TiMoRu6 (space group P-6m2), +1.6% biaxial strain in the (11-20) plane by PBEsol => mean density of states in a window of roughly ±0.2 eV centred on E_F 1.274 states/eV per atom, E_strain 9.508 meV atom⁻¹, mean in-plane stress (negative in compression) 7.261 GPa
TiTa₂Nb₂Ru₅ (space group P4/mmm), 5 GPa by PBE => mean density of states in a window of roughly ±0.2 eV centred on E_F 0.910 states/eV per atom